Simulation summary

Q: What does GW (G0W0@HSE06) give for Cs2Ag2HfS4 in C222 (on the lattice of Cs2Na2HfS4)?
A: The calculated min. direct gap is 3.977 eV.

Task: estimate the BLYP result for tetragonal Nb₂VN₃ (niobium vanadium nitride) in I4/mmm (remark: doubtful: it includes the strain energy of another functional's geometry).
Answer: formation energy from the elements -0.84 eV atom⁻¹